formula	space group	functional	volume per atom [Å³ per atom]
CaSi$_{4}$O$_{9}$	P2$_{1}$	r2SCAN	13
PtGe11O24	C2/c	r²SCANh	9